First-principles data

We ran scalar-relativistic MP2 on an isolated system of one neutral selenium atom and one neutral rubidium atom (most stable electronic state found, E = 0 for the dissociated atoms) (remark: not checked against measurements) and found that its interaction potential at an internuclear distance of 1.4 Å is 34.29 eV, its interaction potential at an internuclear distance of 1.5 Å is 23.45 eV, its interaction potential at an internuclear distance of 1.6 Å is 16.23 eV, its interaction potential at an internuclear distance of 1.8 Å is 7.358 eV, its interaction potential at an internuclear distance of 2 Å is 2.607 eV and its interaction potential at an internuclear distance of 2.2 Å is 0.053 eV.
When an isolated system of one neutral lutetium atom and one neutral tungsten atom (most stable electronic state found, E = 0 for the dissociated atoms) is calculated with scalar-relativistic r2SCAN (remark: not checked against measurements), the interaction potential at an internuclear distance of 0.9 Å is 432.8 eV and the interaction potential at an internuclear distance of 1 Å is 255.0 eV.
We ran LAK on r2SCAN geometries on a Zn atom (neighbours O at 1.91, 1.94 and 1.96 Å; nearest metal Zn at 2.82 Å; 1.89 Å from the defect) at an O vacancy (charge +1; the missing O was bonded to 2 In and 2 Zn; nearest metals Zn at 1.8 Å, Zn at 1.9 Å, In at 2.2 Å, In at 2.6 Å and Ga at 3.3 Å) in amorphous In-Ga-Zn oxide (In:Ga:Zn = 2:1:2) (remark: not checked against measurements; a learned potential made the glass; it may ionize in a larger cell; the isotropic part lacks core polarization; this form is never the stable one in HSE06) and found that its isotropic part of the ⁶⁷Zn hyperfine interaction is 153 MHz, its ⁶⁷Zn hyperfine coupling A_xx (smallest-magnitude principal value) is 142 MHz, its intermediate-magnitude ⁶⁷Zn A-tensor principal component is 147 MHz and its zinc-67 principal hyperfine parameter A of largest magnitude is 169 MHz.
When CH2OH(ads) → CH2(ads) + OH(ads) on Mo3Si(110) with Si termination is calculated with RPBE//rev-vdW-DF2, the transition-state energy relative to the adsorbed reactant is 0.50 eV.
We ran optB88-vdW//rev-vdW-DF2 on the reaction CH3OH* → CH3* + OH* on Si-terminated IrSi(011) (axes b < a < c) (remark: the same calculation in rev-vdW-DF2 missed its lab check) and found that its transition-state energy relative to the adsorbed reactant is 1.03 eV and its transition-state energy relative to the gas-phase reactant is 0.07 eV.
When an In atom (neighbours O at 2.10, 2.15, 2.19, 2.23, 2.25 and 2.27 Å; nearest metal Ga at 2.99 Å; 4.2 Å from the defect) at an O vacancy (charge +1; the missing O was bonded to 4 In; nearest metals In at 2.1 Å, In at 2.1 Å, In at 2.4 Å, In at 2.4 Å and Ga at 3.8 Å) in amorphous In-Ga-O with In:Ga = 2:1 is calculated with HSE06 on r2SCAN geometries (remark: a learned potential made the glass; it may ionize in a larger cell), the site-projected s spin magnetisation (PAW sphere) is 0.003 electrons, the p contribution to the atom's net spin in its projector augmented-wave (PAW) sphere is 0.002 electrons and the net spin of d character in the atom's projector augmented-wave sphere is 0.001 electrons.
When the dissociation of gas-phase OsBr4⁺ into OsBr3⁺ and Br is calculated with ωB97M-V//ωB97X-D3(BJ) (remark: not checked against measurements), the energy of dissociation at 0 K is 2.09 eV.
When SrHg3 (P63/mmc) (r2SCAN structure) is calculated with LAK, the (ρ₀λ)_a, constant mean free path is 15.1 ×10⁻¹⁶ Ω m², the c-axis ρ₀λ figure of merit in the constant-mean-free-path approximation is 11.2 ×10⁻¹⁶ Ω m² and the ρλ (constant λ, from direction-averaged σ) is 13.5 ×10⁻¹⁶ Ω m².
We ran hybrid DFT (HSE06) on a lattice vacancy in diamond cubic Si (Fd-3m) (most stable geometry for each charge state) and found that its lowest eigenvalue of the elastic dipole tensor in charge state +1, with the Fermi level at the VBM (positive for lattice expansion) is -12.5 eV, its intermediate principal double-force moment of the defect (elastic dipole, positive = expansive), charge +1, Fermi level at the top of the valence band is -5.3 eV and its largest principal value of the elastic dipole tensor in charge state +1 with the Fermi level at the VBM (positive for lattice expansion) is 0.4 eV.
When the P-4m2 phase of Si3Ge with arsenic substituted for 2.08% of its germanium atoms (2.5×10²⁰ dopants per cm³) (ordered alloy, periodic dopants in charge state q = 0, undoped lattice parameters from r2SCAN, w/o SOC) is calculated with LAK on r2SCAN geometries (remark: not checked against measurements; the sampled k-points may miss some valleys), the E_F − E_C is 0.225 eV.
We ran DFT (PBEsol) on the Mo_Co substitutional defect at the Σ11 (113) symmetric [1-10]-tilt grain boundary in fluorite CoSi2 (1 solute atom per 0.94 nm²) (remark: not checked against measurements) and found that its lowest segregation energy, referenced to a substitutional site in bulk CoSi2 (negative values favour segregation) is -1.57 eV.
We ran HSE06 on r2SCAN geometries on Al_i in amorphous Si4O5N2 (cell average, taking the minimum-energy configuration from each cell) (remark: not checked against measurements; a learned potential made the glass) and found that its charge-state transition level (3+/+) referenced to the VBM is 0.78 eV.
When AlMe2Cl adsorbed on bare amorphous Al2O3 (adsorbed as the whole molecule, 0.90 per square nanometre) is calculated with ωB97M-V//r2SCAN+rVV10 (remark: not checked against measurements; one small patch, and a learned potential made the glass; at best metastable, as a reacted form is lower in r2SCAN+rVV10), the adsorption energy with respect to 1/2 (AlMe2Cl)2(g) is -2.12 eV.
When a C atom (bonded to 4 Si at 1.85 to 1.97 Å; 3.7 Å from the defect's centre; 3.9 Å into the 4H-SiC from the interface at the Si face (0001) of 4H-SiC) at interstitial H (charge -1; 2.5 Å into the 4H-SiC from the interface at the Si face (0001) of 4H-SiC) in a stack of 4H-SiC substrate with its polar faces covered by nitrided SiO2 is calculated with PBEsol ΔSCF on HSE06 geometries (remark: atoms' shifts narrowly missed their lab check; one small model of the interface), the C 1s binding energy shift with respect to the same atom without the defect is -0.56 eV, the initial-state component of the C 1s CLS vs. the same atom in the defect-free cell is -0.53 eV and the contribution of final-state screening to the carbon 1s XPS shift compared with the same atom without the defect is -0.03 eV.
When CH2CHO(ads) → CHCHO(ads) + H(ads) on the Cu(111) surface is calculated with harmonic transition-state theory on r2SCAN+rVV10//rev-vdW-DF2 (remark: the same calculation in rev-vdW-DF2 missed its lab check on barriers), the base-10 logarithm of the forward reaction rate constant in s⁻¹ at 200 °C is 3.0, the base-10 logarithm of the forward reaction rate constant in s⁻¹ at 300 °C is 4.7, the base-10 logarithm of the forward reaction rate constant in s⁻¹ at 400 °C is 5.9 and the 300 °C reverse rate constant per site at unit coverages, log10(k/s⁻¹) is 6.6.
When the interface between bcc Mo(110) and Os2Al3-structured Ru2Al3(110) (bottom-up sequence, lattice matching 13:3 (surface cells), largest strain 2.3%, in-plane rotation of close-packed rows 1° per successive crystal) is calculated with LAK + Landauer transport (remark: the same calculation in r2SCAN missed its lab check on sharp joins of pure metals; an idealized interface), the specific resistance is 2.66 fΩ m², the average reflection probability R for electrons incident from the lower Mo side is 77.6 %, the mean electron reflection probability, upper Ru2Al3 side is 53.1 % and the G/A (Landauer) is 0.2457 ×10¹⁵ S/m².